2D heterostructure CaI2/Cu2WS4 / r²SCAN+rVV10 with HSE06 band edges / CBO (CaI2 − Cu2WS4): 1.42 eV
Zr(0001) (P63/mmc)/AgCoO2(0001) (P63/mmc) stack / r²SCAN+rVV10 (remark: this method failed a lab check: work of separation) / ideal work of separation (W_sep): 2.85 J/m^2
WSi2N4 on SnS2 / r²SCAN+rVV10 with HSE06 band edges / CBO (WSi2N4 − SnS2): 1.96 eV
W(110) on Mo2N(001) (anti-anatase structure) / r²SCAN+rVV10 / separation work: 4.53 J/m^2 / Wad (capped at 2γ_metal): 4.53 J/m^2 / θc: 80.9 deg / equilibrium interface separation deq: 2.19 Å